First-principles data

bixbyite yttrium oxide, (O_{i}–Ge_{Y}) defect complex, charge +2, spin 1/2, on the Y site with 6 O at a mean 2.28 Å, about C1 symmetry, nucleus: Ge with 5 O at 1.80 to 1.97 Å, part of the defect, 3.09 Å from the atom with the most spin / HSE06 / C_Q(⁷³Ge): -31.2 MHz / EFG asymmetry parameter η: 0.56 / local spin population from Voronoi analysis: -0.003 electrons / l = 1 component of the spin population in the atom's PAW sphere: -0.001 electrons / integrated d spin density inside the atomic PAW sphere: -0.001 electrons
alpha-quartz SiO2 in P3221, Ge on Si's site next to interstitial Li, charge 0, spin 1/2, about C1 symmetry, nucleus: Ge with 4 O at 1.78 to 2.01 Å, part of the defect and with the most spin / DD-PBE0 on HSE06 geometries (remark: this charge is never the stable one) / C_Q(⁷³Ge): -38.3 MHz / local spin population from Voronoi analysis: 0.483 electrons
alpha-quartz germanium dioxide in P3121, No. 152, (N_{O}–Hf_{Ge}) defect complex, charge +1, spin 1, about C1 symmetry, nucleus: Ge with 3 O at 1.73 Å and 1 N at 1.90 Å, 1.9 Å from the atom with the most spin / DD-PBE0 on HSE06 geometries / C_Q(⁷³Ge): -21.2 MHz / local spin population from Voronoi analysis: -0.001 electrons
alpha-alumina, (Ge_{Al}–Ge_{Al}) defect complex, charge +1, spin 1/2, about C3 symmetry, nucleus: Ge with 6 O at 1.87 to 1.94 Å, part of the defect, 2.84 Å from the atom with the most spin / r2SCAN on HSE06 geometries (remark: this charge is never the stable one) / C_Q(⁷³Ge): -6.52 MHz / local spin population from Voronoi analysis: -0.002 electrons
beta-silicon nitride in P63/m, No. 176, (Ge_{Si}–Ge_{Si}) defect complex, charge -1, spin 1/2, about C1 symmetry, nucleus: Ge with 4 N at 1.81 to 1.83 Å, part of the defect, 3.2 Å from the atom with the most spin / DD-PBE0 on HSE06 geometries (remark: this charge is never the stable one) / C_Q(⁷³Ge): 20.6 MHz / local spin population from Voronoi analysis: 0.002 electrons